| crystal | space group | system | theory | result |
|---|---|---|---|---|
| AgZrHfMg(110) slab | P4mm | d<sub>slab</sub> = 4.5 Å | LDA | density of states within about 0.2 eV of the Fermi energy 0.800 states/eV per atom |
| ZnNi<sub>5</sub>Pt<sub>6</sub>(001) slab | Immm | d<sub>slab</sub> = 5.7 Å | PBEsol | density of states within about 0.2 eV of the Fermi energy 1.598 states/eV per atom; spin polarization ratio near the Fermi energy -36.06 % |